First-principles data

According to MS2, NaSb (#225) has a DOS within ~0.2 eV of EF of 1.093 states/eV per atom and a Fermi-surface average of vF of 5.135 10⁵ m/s. At the revPBE level, Al2CuAg2 (#139) shows a DOS within ~0.2 eV of EF of 0.191 states/eV per atom. According to AM05, NiCoC2 (#123) has a DOS within ~0.2 eV of EF of 0.734 states/eV per atom, a Fermi-surface average of vF of 3.877 10⁵ m/s, a spin polarisation in the vicinity of the Fermi level of -25.76 % and a maximum site-projected spin moment of 0.727 Bohr magnetons. At the DFT-LDA level, InNiCo (#156) ((0001) biaxial strain, ε = +3%) shows a DOS within ~0.2 eV of EF of 1.226 states/eV per atom, a spin polarisation in the vicinity of the Fermi level of -52.42 % and a maximum site-projected spin moment of 1.043 Bohr magnetons. According to LAK, Ti2CSi (#166) ((0001) biaxial strain, ε = +1.6%) has a DOS within ~0.2 eV of EF of 0.436 states/eV per atom and a Fermi-surface average of vF of 4.535 10⁵ m/s. According to DFT (PBEsol), Li2NbOsO6 (R3) (+2.4% biaxial strain in the (0001) plane, other dimensions held) has a DOS within ~0.2 eV of EF of 0.540 states/eV per atom. At the DFT (PBE) level, Nb2TaCN2 (#71) shows a DOS within ~0.2 eV of EF of 0.424 states/eV per atom. At the LDA (VWN) level, InLi (#227) shows a DOS within ~0.2 eV of EF of 0.208 states/eV per atom and a Fermi-surface average of vF of 6.417 10⁵ m/s. According to DFT-LDA, VO2F (vanadium dioxyfluoride) (#123) (using the NbO2F cell parameters) has a DOS within ~0.2 eV of EF of 0.391 states/eV per atom, a Fermi-surface average of vF of 2.627 10⁵ m/s and a maximum site-projected spin moment of 0.002 Bohr magnetons. At the DFT (PBE) level, Ni6CoPt (#123) shows a DOS within ~0.2 eV of EF of 1.442 states/eV per atom, a spin polarisation in the vicinity of the Fermi level of -72.35 % and a maximum site-projected spin moment of 1.778 Bohr magnetons. At the WC level, ReTiPb2O6 (#225) shows a DOS within ~0.2 eV of EF of 0.425 states/eV per atom. According to BLYP, ReTaNb2 (#10) has a DOS within ~0.2 eV of EF of 0.647 states/eV per atom and a Fermi-surface average of vF of 6.034 10⁵ m/s. At the PBE+D3(BJ) level, CsCl-type HgLu (#221) shows a DOS within ~0.2 eV of EF of 0.672 states/eV per atom and a Fermi-surface average of vF of 5.396 10⁵ m/s. According to GFN1-xTB (tight binding), MoWS6 (#38) ((001) biaxial strain, ε = +1.5%) (remark: doubtful: it relaxed to a cell whose proportions differ from the given one's by over 8%) has a DOS within ~0.2 eV of EF of 0.166 states/eV per atom, a strain energy per atom of 5.155 meV/atom and an average of the two in-plane principal stresses (tension taken as positive) of 2.437 GPa. At the DFT (PBEsol) level, Mo5WNb (#42) (uniaxial [001] strain of -0.8%) shows a DOS within ~0.2 eV of EF of 0.525 states/eV per atom, a strain energy per atom of 1.097 meV/atom and an applied uniaxial stress (σ > 0 for tension) of -2.327 GPa. According to DFT (PBE), Mn2ScSb2 (#164) has a DOS within ~0.2 eV of EF of 0.769 states/eV per atom and a maximum site-projected spin moment of 3.368 Bohr magnetons.